First-principles data

r2SCAN+rVV10 run on Ir(111)-(2×2) with 0.25 ML of O in fcc sites, surface Ir atom (bonded to 9 Ir, and to Cl of the adsorbate; 1.2 Å below the adsorbate-free surface's top heavy atom; one of 2 alike) beside intact adsorbed BCl3, coverage 0.98 × 10¹⁴ cm⁻² (remark: partly dissociated, with a bond stretched by over 18%; a bond of the surface opens) finished: min. Ir-Ir bond distance = 2.67 angstrom, Ir-Ir bond length (max) = 2.76 angstrom, r(Ir_surf–Cl_ads) = 2.38 angstrom